DFT results

Calculations on HCOO/Mo(110) with 2.3 acac nm⁻² preadsorbed (1.75 nm² cell, acac: acetylacetonate) with optB88-vdW//rev-vdW-DF2 (remark: the same calculation in rev-vdW-DF2 missed its lab check on clean surfaces; the layer has a lower arrangement that the search missed; the clean surface's cell may differ in width) yield an adsorption energy penalty vs. the clean surface (positive = weaker binding) of 0.56 eV. With rev-vdW-DF2, we obtain for Ru(Me-amd)2(CO)2 adsorbed on Ru(0001) precovered with 15.7 Zn per nm² (1.59 nm² cell, Me-amd: N,N'-dimethylacetamidinate) (remark: this method missed its lab check on clean surfaces; the clean surface was searched harder than the layer; it binds differently on the clean surface) an adsorption energy penalty vs. the clean surface (positive = weaker binding) of 4.13 eV.